DFT results

[HSE06 ΔSCF on r2SCAN+rVV10 geometries] bare β-Si3N4(0001), surface N atom (bonded to 2 Si, and to C of the adsorbate; 0.4 Å below the adsorbate-free surface's top heavy atom) beside intact adsorbed acetylacetone (enol), coverage 0.67 per nm² (remark: its lab check passed, but had no case like this; the surface is metastable, as it has a lower form; at best metastable, as a reacted form is lower): N 1s XPS peak position on a binding-energy scale zeroed at the adsorbate-free surface's vacuum level and calibrated with one measured line = 403.39 eV, nitrogen 1s core-electron binding energy shift (ΔCEBE) from the same level in the substrate = 0.73 eV
[rev-vdW-DF2] SiHCl3 on O-precovered Ir(111) (quarter monolayer, fcc hollows, 2×2 periodicity), coverage 0.98 × 10¹⁴ cm⁻², molecular state (remark: not checked against measurements; partly dissociated, with a bond stretched by over 18%; at best metastable, as a reacted form is lower in r2SCAN+rVV10): adsorption energy (negative if bound) = -1.13 eV
[RPBE on r2SCAN+rVV10 geometries] single cadmium atom on free-standing graphene with a divacancy whose 4 rim carbons each carry one H (remark: the same calculation in r2SCAN+rVV10 missed its lab check): binding strength at the deepest site, measured from the isolated atom (positive if bound) = -0.14 eV, ETS (through-sheet penetration, free atom = 0) = 4.38 eV, ΔE at the most stable site, relative to an adatom on the defect-free sheet = 0.02 eV, energy relative to an adatom on the pristine sheet at the transition state for passing through = 4.26 eV
[LAK on r2SCAN geometries] amorphous In-Ga-Zn oxide (In:Ga:Zn = 1:3:2), O atom (bonded to 2 In and 1 Ga; 2.60 Å from the defect) at interstitial H (charge -1; as H on metal; nearest metals Zn at 1.7 Å, In at 1.8 Å, Ga at 2.8 Å, In at 3.2 Å and Zn at 3.2 Å) (remark: such values missed their lab check; a learned potential made the glass; the structure isn't a minimum in HSE06; usually not the lowest form at this charge): nuclear quadrupole coupling constant C_Q of ¹⁷O = 4.00 MHz
[PBEsol] dipalladium silicide (P-62m), chemical (antisite) disorder, long-range atomic order 0.90, ordered limit 1, random limit 0 (remark: a cell changed shape, which a film might not allow): typical dNN(Si–Si) = 3.30 Å, typical shortest Si–Pd distance for each Si atom = 2.39 Å, typical dNN(Pd–Pd) = 2.77 Å
[LDA] perovskite-type SrTiO3 in which barium replaces 4 of the strontium atoms in 8 formula units, one quasi-random cell, (001) film at -3% biaxial strain, space group P42mc, pseudocubic axes a ≤ b (remark: the same calculation in r2SCAN+rVV10 missed its lab check; for one orientation of the dopants; the cell is polar, so this may be a frozen ferroelectric's response; r2SCAN+rVV10 missed a lab check of how strain shifts anatase's soft mode; omits the quantum motion that keeps real SrTiO3 non-polar): soft-mode frequency along the a axis = 214 cm⁻¹, soft-mode wavenumber along b = 214 cm⁻¹, soft-mode frequency ωs in the c direction = 69 cm⁻¹, soft-mode fraction of the ionic dielectric constant along a = 0.54, soft-mode share of the b-axis lattice permittivity = 0.54, fractional soft-mode contribution to ε_ion along c = 0.12
[binary-encounter-Bethe (BEB) theory on Hartree-Fock orbitals with an ωB97M-V threshold] gaseous TaMeCl3, name: trichloro(methyl)tantalum (remark: not checked against measurements; Hartree-Fock's electronic state may differ from DFT's): total electron-impact ionization cross section at 50 eV = 15.3 Å², total electron-impact ionization cross section at 70 eV = 16.1 Å², total electron-impact ionization cross section at 100 eV = 15.5 Å², total electron-impact ionization cross section at 200 eV = 12.2 Å², total electron-impact ionization cross section at 500 eV = 7.05 Å², total electron-impact ionization cross section at 1000 eV = 4.25 Å²
[transition-state theory on rev-vdW-DF2//r2SCAN+rVV10 (no better than guessing on published processes)] bare W(110) versus amorphous SiO2 with 4.1 OH per nm², initial uptake of methoxo(methyl)bis(methylcyclopentadienyl)hafnium after the inhibitor acetic acid (100 Pa; a full layer wherever it stays), precursor at 10 Pa (remark: this method missed its lab check on sticking probabilities; first steps on ideal surfaces, not a film's selectivity; one patch of a glass that a learned potential made; the reference surface relaxed to a lower form; the slab has a lower form; this approach missed its lab check on selectivity; uptake on SiO2 may be too low; uptake on W(110) is rough): log10 of the ratio of the uptake rate on W(110) to that on SiO2 at 150 °C = -40.2
[HSE06 on r2SCAN+rVV10 geometries] free-standing wz-AlN(0001) (bulk space group P6_3mc, thickness of 6 cation layers), 3 H⁺ on the negative surface balanced by as many OH⁻ on the positive surface, adsorbed in a 33 Å² (2×2) cell (remark: not checked against measurements; sensitive to the arrangement of H; the k-mesh can miss a band edge): ionisation energy EI on the P+ side = 5.93 eV, VBM depth below the vacuum level of the negative polar face = 4.32 eV, Eea (positively polarised face) = 2.40 eV, depth of the conduction band minimum below the vacuum level of the negative polar face = 0.80 eV, calculated energy band gap (counting any surface states) = 3.52 eV
[r2SCAN with HSE06 band edges] Si2ON2 (Cmc21), vanadium (V, which isn't a vacancy) on Si's site (remark: a further charge may be stable; this method missed its lab check): q_max (stable charge states) = 1 e
[CCSD(T)//ωB97X-D3(BJ)] Br-atom loss on electron ionization of gaseous MoOBr2 (products: MoOBr⁺ + Br + 2 e⁻) (remark: not checked against measurements; some of this molecule's thresholds have a large triples correction): thermochemical reaction threshold ΔE(0 K) = 11.98 eV
[r2SCAN] Sb substituting for Si at the metastable form of the coincidence interface of Si-terminated NiSi2(111) with O-terminated α-quartz SiO2(0001), substituting on the most open Si site, one solute atom per 0.88 nm², matched at 7:4 surface cells, rotated by 19.1°, SiO2 strained by 2.4% and 2.4% (remark: not checked against measurements; an idealized interface, with no sites tried inside the SiO2; the partner has distorted; the clean interface may be only metastable): solute segregation energy, referenced to a substitutional site in bulk NiSi2 (negative values favour segregation) = -2.55 eV
[r2SCAN] amorphous InGaO_x (In/Ga = 1/2), Ga atom (bonded to 4 O and 1 H; to 5 O without the defect; 1.82 Å from the defect) at an O vacancy holding one H (charge +1; as H on metal; the missing O was bonded to 4 Ga; nearest metals Ga at 1.8 Å, Ga at 2.0 Å, Ga at 2.2 Å, Ga at 2.2 Å and Ga at 3.3 Å) (remark: not checked against measurements; a learned potential made the glass; without the cell's charged background, about 0.2 eV higher per unit of positive charge; with the core hole its sign may differ): initial-state ΔBE(Ga 1s) vs. the Ga mean in the defect-free film = 0.48 eV, initial-state Ga 1s core-level binding energy shift relative to the same atom in the defect-free structure = 0.42 eV
[r2SCAN on r2SCAN+rVV10 geometries] bare, unpassivated (-111) surface of the monoclinic polymorph of ZrO2, Mo atom (in ClMoO2; bonded to 2 O and Cl, and to 2 O of the surface) of the adsorbed product of the step MoO2Cl2 → MoO2Cl* + Cl*, coverage = 0.75/nm2 (remark: the product may have lower forms; less sure, as electrons probably drifted into a level that the hole pulls down): Bader charge on Mo in the core-hole state, including the charge of the hole = 2.26 e, screening electrons gained by the adsorbate with the core hole (Bader count, which overstates charge transfer) = 0.62
[HSE06 on r2SCAN geometries] a-InGaZnO (In:Ga:Zn = 3:1:1), O atom (bonded to 2 In, 1 Ga and 1 Zn; 2.50 Å from the defect) at an O vacancy holding one H (charge -1; as H on metal; the missing O was bonded to 2 In and 2 Zn; nearest metals Zn at 2.0 Å, In at 2.3 Å, In at 2.4 Å, Ga at 2.5 Å and Zn at 2.6 Å) (remark: such values missed their lab check; a learned potential made the glass; it may ionize in a larger cell; metals trap two of the electrons, and in HSE06 such forms are almost never as stable as charge +1; the sign means little, as η is near 1): nuclear quadrupole coupling constant C_Q of ¹⁷O = -3.76 MHz
[r2SCAN] amorphous Ga-Zn oxide (Ga:Zn = 1:5), O atom (bonded to 4 Zn at 1.89 to 2.06 Å), defect-free, quenched sample 1 (remark: such values missed their lab check; a learned potential made the glass): nuclear quadrupole coupling constant C_Q of ¹⁷O = 4.72 MHz, asymmetry parameter η of the electric field gradient tensor = 0.16